Task: estimate the DFT-r2SCAN result for C on B's site next to O on N's site in h-BN (P63/mmc) (at the measured lattice, charge 0, Cs symmetry, atom: the defect's C, with 2 N as neighbours).
Answer: bond angle N-C-N 114 degrees